Calculated properties

According to PBEsol, Ag1 Cl6 Cs2 Rh1 (P-3m1) has a C13 of 1.26 GPa, a C33 of 22.06 GPa, a C44 of 1.76 GPa, a Poisson's ratio from the Hill-averaged bulk and shear moduli of 0.289, a longitudinal wave velocity of the polycrystalline aggregate of 2.043 km/s and an aggregate shear-wave velocity V_S of 1.112 km/s.

At the PBEsol level, ordered AlP0.5As0.5 (R3m) shows a C13 of 42.12 GPa, a C33 of 153.4 GPa, a C44 of 37.62 GPa, a Poisson's ratio from the Hill-averaged bulk and shear moduli of 0.272, a Vickers hardness (empirical model) of 6.449 GPa and a longitudinal wave velocity of the polycrystalline aggregate of 6.661 km/s.

According to PBEsol, Al3P2As (P-4m2) has a C13 of 62.13 GPa, a C33 of 120.5 GPa, a C44 of 56.44 GPa, a Poisson's ratio from the Hill-averaged bulk and shear moduli of 0.274, a Vickers hardness (empirical model) of 6.576 GPa and a longitudinal wave velocity of the polycrystalline aggregate of 7.018 km/s.

According to PBEsol+D3(BJ)-ATM, CaCdNH (P63mc) has a C13 of 43.52 GPa, a C33 of 89.29 GPa, a C44 of 37.91 GPa, a Poisson's ratio from the Hill-averaged bulk and shear moduli of 0.245, a longitudinal wave velocity of the polycrystalline aggregate of 5.139 km/s and an aggregate shear-wave velocity V_S of 2.985 km/s.

At the PBEsol level, Rb2TeBr4I2 (I4/m) shows a C13 of 8.83 GPa, a C33 of 19.13 GPa, a C44 of 4.80 GPa, a Poisson's ratio from the Hill-averaged bulk and shear moduli of 0.315, a longitudinal wave velocity of the polycrystalline aggregate of 1.966 km/s and an aggregate shear-wave velocity V_S of 1.021 km/s.

At the PBEsol level, IrPt (P4/nmm) shows a C13 of 245.6 GPa, a C33 of 471.5 GPa, a C44 of 143.8 GPa, a Poisson's ratio from the Hill-averaged bulk and shear moduli of 0.311, a longitudinal wave velocity of the polycrystalline aggregate of 4.853 km/s and an aggregate shear-wave velocity V_S of 2.540 km/s.

According to optB88-vdW, Br6 Ge1 Rb1 Sb1 (P312) (remark: doubtful: it relaxed to a cell whose proportions differ from the given one's by over 8%) has a C13 of 10.57 GPa, a C33 of 14.42 GPa, a C44 of 6.11 GPa, a Poisson's ratio from the Hill-averaged bulk and shear moduli of 0.365, a longitudinal wave velocity of the polycrystalline aggregate of 2.353 km/s and an aggregate shear-wave velocity V_S of 1.086 km/s.

According to rVV10, AlSiTe (R-3m) has a C13 of 12.28 GPa, a C33 of 46.82 GPa, a C44 of 11.86 GPa and a Poisson's ratio from the Hill-averaged bulk and shear moduli of 0.245.